## ordered Mg0.5Zn0.5O in Pmc21, P interstitial defect, an ordered alloy
HSE06 results
remark: a lower state may be missing; a charge may not be stable; the host's gap may be too narrow; this method missed its lab check
(0/-) defect level above the top of the valence band: 3.80 eV
(0/-) defect level below the bottom of the conduction band: 0.07 eV

## one excess Ta atom in organosilicate low-k dielectric (SiCOH) with 1/4 of bridges as CH2, mean over cells' lowest sites
DD-PBE0 on r2SCAN geometries results
remark: not checked against measurements; the glass is a bond-switching model
(3+/2+) defect level above the top of the valence band: 1.79 eV
(2+/+) defect level above the top of the valence band: 3.05 eV
(+/0) defect level above the top of the valence band: 4.41 eV

## wurtzite BeO in P63mc, interstitial Pd
r2SCAN with HSE06 band edges results
remark: a lower state may be missing; less sure for a partly filled d or f shell; the host's gap may be too narrow
(+/0) defect level above the top of the valence band: 4.18 eV
(+/0) defect level below the bottom of the conduction band: 5.38 eV
(0/2-) defect level above the top of the valence band: 7.47 eV
(0/2-) defect level below the bottom of the conduction band: 2.09 eV

## α-aluminium oxide, Zr-La pair (Zr_Al–La_Al), in its lowest form at each charge
r²SCAN results
remark: not checked against measurements
(+/0) defect level above the top of the valence band: 5.31 eV
pressure coefficient of the (+1/0) charge transition level with respect to the valence band edge: 11 meV/GPa
∂(E_CBM − ε(+1/0))/∂P: 38 meV/GPa